compound	space group	functional	remark	result	lab value
ordered MgSnAs₀.₅P₁.₅	C2	hybrid DFT (HSE06)	-	theoretical minimum direct energy gap 1.92 eV; theoretical energy gap including spin-orbit interaction 1.89 eV	-
CoAlSi	Pnma	DFT (r2SCAN)	-	magnetization M 0.00 μB per atom	-
MgNiSiO₄	Pnma	r²SCAN+U	-	V/N 10.3 A^3/atom	-
KAlTa₄Te₄	C222	r²SCAN+rVV10	-	density 5.95 g cm⁻³; energy relative to the most stable decomposition products 25 meV per atom; cohesion energy 5.32 eV per atom; DOS at the Fermi level 0.08 per eV per atom	-
Ra₆SbAs₂	C2/m	r²SCAN+D4	-	maximum on-site magnetic moment 0.02 μ_B	-
KSr3Ir2Ta2O12	Pn-3	DFT (r2SCAN)	-	density 8.20 g cm⁻³; energy relative to the most stable decomposition products 10 meV per atom; cohesion energy 6.06 eV per atom; DOS at the Fermi level 0.27 per eV per atom	-
Ag3BS3	R3c	DFT (r2SCAN)	-	magnetization M 0.00 μB per atom	-
RaAg₂SiSe₄	I222	DFT (r2SCAN)	-	electronic part of the relative permittivity at the r²SCAN level 6.34	-
Hf₁₂Re₅Os₄Ag₅	P4/mmm	DFT (r2SCAN)	-	formation energy per atom -0.43 eV per atom	-
Al₄Ge₃O₁₂	P2₁2₁2	a search for surface states (r²SCAN)	may differ on a face or cut of like energy	theoretical total extent of surface states into the band gap 0.12 eV; theoretical energy by which filled surface states extend into the bandgap 0.00 eV; theoretical energy depth to which empty surface states extend into the bandgap 0.12 eV	-
Mg₆Zn₇SnTe₇Se₇	R3	HSEsol	-	magnetization M 0.00 μB per atom	-
Zr5PbB8Bi	P3m1	r²SCAN+rVV10	-	V/N 13.8 A^3/atom	-
La₁₂OsMo₁₁N₃₆	P1	HSEsol	-	V/N 15.8 A^3/atom	-
cadmium diarsenide (CdAs₂)	I4₁22	HSE06+D3	-	theoretical minimum direct energy gap 1.52 eV; theoretical energy gap including spin-orbit interaction 0.93 eV; density 6.08 g cm⁻³; energy relative to the most stable decomposition products -7 meV per atom	band gap 1.0 eV (tetragonal), density 5.88 g/cm³ (tetragonal)
ZrOsTe	F4̄3m	DFT (r2SCAN)	-	magnetization M 0.00 μB per atom	-
TmHfN₂	R3̄m	DFT-PBEsol	-	modulus of rigidity 176 GPa; modulus of elasticity 424 GPa	-